CH$_3$CH(CH$_3$)O ligand loss from Al(CH$_3$CH(CH$_3$)O)(CH$_3$)$_2$* to give Al(CH$_3$)$_2$* and CH$_3$CH(CH$_3$)O* on aluminum-terminated γ-TiAl(110)
functional: optB88-vdW//rev-vdW-DF2
remark: this method puts whole depositions too far uphill
reaction energy (each species adsorbed separately): 0.50 eV

hydroxylated ZrO$_2$ (monoclinic) (001), 7.5 bridging OH/nm^2, reaction O-H* + O-Hf(NEtMe)3* → (O)2Hf(NEtMe)2* + HNEtMe (later ligand exchange; following O-H* + Hf(NEtMe)4 → O-Hf(NEtMe)3* + HNEtMe; the grafted Hf is bonded to two O and one OH of the surface), A = 1.07 nm² per surface cell
functional: ωB97M-V//r²SCAN+rVV10
remark: not checked against measurements
reaction energy (to the separated products): 0.64 eV
reaction energy (to the separated products, at the best site found): 0.56 eV
reaction energy (to the adsorbed products, before desorption): -0.86 eV
desorption energy of the gaseous product: 1.50 eV

surface step C$_2$H$_2$* + O* → CHC* + OH* on the (111) face of copper
functional: RPBE//rev-vdW-DF2
remark: not checked against measurements
reaction energy (each species adsorbed separately): 0.11 eV

elementary step RuH$_2$(PF$_3$)$_4$* → RuH$_2$(PF$_3$)$_3$* + PF$_3$* on the Ru/Si-terminated (110) surface of RuSi in the CsCl structure type
functional: RPBE//rev-vdW-DF2
remark: this method puts whole depositions too far uphill
reaction energy (each species adsorbed separately): -2.24 eV

F atom transfer from adsorbed SiFCH₃ to the Si-terminated C54-TiSi₂(111) surface, leaving SiCH₃*
functional: optB88-vdW//rev-vdW-DF2
remark: not checked against measurements
reaction energy (each species adsorbed separately): 0.34 eV

hydrogenated amorphous silicon nitride (SiN:H) with 20% H (modelled as Si44N62H26), reaction Si-N + HBr → Si-Br + H-N of one molecule with one Si-N bond, at one 1.79 Å bond picked for a low transition state, with the attacked Si bonded to 1 H and 3 N, and the leaving N to 1 H and 2 Si at angles of 119° and 126° to the bond
functional: r²SCAN+rVV10
remark: this method missed its lab check on reaction energies; the glass is a bond-switching model; the molecule falls apart with no barrier; the attacked bond doesn't fully break; includes a lasting rearrangement of the glass
reaction energy (from the free gas and the empty glass, negative if favourable): -0.74 eV

OH-terminated amorphous HfO$_2$ (6.7 OH nm⁻²), reaction Si(nBu)(OH)3 → Si(nBu)(OH)2* + OH* (Si(nBu)(OH)3 = butyltrihydroxysilane), A = 1.19 nm² per cell
functional: rev-vdW-DF2//r²SCAN+rVV10
remark: not checked against measurements; one patch of a glass that a learned potential made; other bonds change too
reaction energy (from the separated reactants to the adsorbed products): -0.92 eV

the reaction AlH* → Al* + H* on Al/Rh-terminated RhAl(110)
functional: r²SCAN+rVV10//rev-vdW-DF2
remark: this method puts whole depositions too far uphill
reaction energy (each species adsorbed separately): -0.04 eV

otherwise clean GaN(10-10), with one Al atom in the nearest like top site that isn't bonded to the site, reaction H* + H* → H2(g) (recombinative desorption) at two bonded surface atoms (Ga-H and N-H), A = 1.32 nm² per surface cell
functional: rev-vdW-DF2//r²SCAN+rVV10
remark: not checked against measurements
reaction energy (to the separated products): 1.75 eV
reaction energy (to the adsorbed products, before desorption): 1.65 eV
desorption energy of the gaseous product: 0.11 eV

decomposition of chemisorbed or physisorbed CH$_2$NH$_2$ to surface-bound CH$_2$NH and H on Co/Si-terminated CoSi(100)
functional: rev-vdW-DF2
remark: not checked against measurements
reaction energy (each species adsorbed separately): -0.02 eV

the reaction Ru(Me-amd)2(CO)2* → Ru(Me-amd)2(CO)* + CO* on Ru(10-15), Me-amd: N,N'-dimethylacetamidinate
functional: optB88-vdW//rev-vdW-DF2
remark: this method puts whole depositions too far uphill
reaction energy (each species adsorbed separately): -1.07 eV

OH-terminated amorphous TiO$_2$ (4.1 OH nm⁻²), reaction [C2H3O2]* + Hf(NMe2)4 → NMe2* + [C2H3O2]Hf(NMe2)3* (Hf(NMe2)4 = tetrakis(dimethylamido)hafnium) at a full inhibitor layer of acetic acid (bound by AcOH + OH* → C2H3O2* + H2O; 4.1 per nm²), less one molecule per cell,, A = 1.46 nm² per cell
functional: optB88-vdW//r²SCAN+rVV10
remark: not checked against measurements; one patch of a glass that a learned potential made; other bonds change too
reaction energy (from the separated reactants to the adsorbed products): -1.52 eV

reaction Ir(CH3C(O)CHC(CH2)O)(acac)* → Ir(acac)* + CH3C(O)CHC(CH2)O* on Al/Ir-terminated IrAl(110), acac: acetylacetonate
functional: optB88-vdW//rev-vdW-DF2
remark: this method puts whole depositions too far uphill
reaction energy (each species adsorbed separately): -0.10 eV

W(110) with a (2×1) array of threefold-coordinated O adatoms at a coverage of 0.5 ML, reaction H2 → H* + H* (on the surface's metal atoms), A = 1.13 nm² per cell
functional: rev-vdW-DF2//r²SCAN+rVV10
remark: not checked against measurements
reaction energy (from the separated reactants to the adsorbed products): -0.89 eV

reaction Mo(CH2CCH2)Cp(CO)2* → MoCp(CO)2* + CH2CCH2* on Mo(111)
functional: rev-vdW-DF2
remark: this method puts whole depositions too far uphill
reaction energy (each species adsorbed separately): -0.23 eV

clean (100)-oriented TiN surface, reaction [C4H9S]* + MoOCl4 → Cl* + [C4H9S]MoOCl3 at a full inhibitor layer of butanethiol (bound by BuSH → C4H9S* + ½ H2; 5.6 per nm²), A = 1.78 nm² per cell
functional: rev-vdW-DF2//r²SCAN+rVV10
remark: not checked against measurements; in the adsorbed product the ligand only bridges to the surface; other bonds change too; the reference layer relaxed to a lower form
reaction energy (from the separated reactants to the adsorbed products): 0.34 eV

decomposition of surface-bound Ta(C$_2$H$_4$)F$_4$ to surface-bound TaF$_4$ and C$_2$H$_4$ on aluminum-terminated Al$_3$Ta(110)
functional: optB88-vdW//rev-vdW-DF2
remark: this method puts whole depositions too far uphill
reaction energy (each species adsorbed separately): 0.36 eV

amorphous SiO$_2$ (OH/Si = 1/6, modeled as Si$_{36}$O$_{75}$H$_6$), reaction Si-O + HCl → Si-Cl + H-O of one molecule with one Si-O bond, representative scissile bond of 1.64 Å, attacked Si center 4-fold coordinated by O, departing O 2-fold by Si with a bond angle of 132°
functional: r²SCAN+rVV10
remark: this method missed its lab check on reaction energies; the glass is a bond-switching model; includes a lasting rearrangement of the glass
reaction energy (from the free gas and the empty glass, negative if favourable): 0.50 eV

CCHCC* dissociation into CCHC* and C* on Rh(211)
functional: optB88-vdW//rev-vdW-DF2
remark: not checked against measurements
reaction energy (each species adsorbed separately): -0.57 eV

hydroxylated alpha-Al$_2$O$_3$ (0001) surface with 15.3 bridging OH groups per square nanometre, reaction O-H* + O-SiHCl2* → (O)2SiHCl* + HCl (later ligand exchange; following O-H* + SiHCl3 → O-SiHCl2* + HCl; the grafted Si is bonded to one O of the surface), A = 1.37 nm² per surface cell
functional: ωB97M-V//r²SCAN+rVV10
remark: not checked against measurements
reaction energy (to the separated products): 0.59 eV
reaction energy (to the adsorbed products, before desorption): 0.29 eV
desorption energy of the gaseous product: 0.30 eV

reaction Ni(Me-amd)* → Ni(CH3NC(CH3)NCH2)* + H* on Ni-terminated δ-Ni2Si(100) (axes b < a < c), Me-amd: N,N'-dimethylacetamidinate
functional: rev-vdW-DF2
remark: this method puts whole depositions too far uphill
reaction energy (each species adsorbed separately): 0.29 eV

OH-terminated amorphous SiO$_2$ (4.1 OH nm⁻²), reaction [C11H19O2]* + Mo(CO)6 → [C11H19O2]Mo(CO)5* + CO at a full inhibitor layer of 2,2,6,6-tetramethyl-3,5-heptanedione (enol) (bound by Hthd + OH* → C11H19O2* + H2O; 1.4 per nm²), A = 1.45 nm² per cell
functional: rev-vdW-DF2//r²SCAN+rVV10
remark: not checked against measurements; one patch of a glass that a learned potential made; the reference layer relaxed to a lower form; the slab has a lower form
reaction energy (from the separated reactants to the adsorbed products): 0.99 eV
reaction energy (from the separated reactants to the separated products): 1.14 eV

C$_2$H$_2$(ads) → CHC(ads) + H(ads) on Al-terminated Al$_3$Ti(110)
functional: rev-vdW-DF2
remark: not checked against measurements
reaction energy (each species adsorbed separately): 0.56 eV

reaction Ti(C6H6)* → Ti* + C6H6* on Si-terminated TiSi(210) (axes b < c < a)
functional: optB88-vdW//rev-vdW-DF2
remark: this method puts whole depositions too far uphill
reaction energy (each species adsorbed separately): 1.61 eV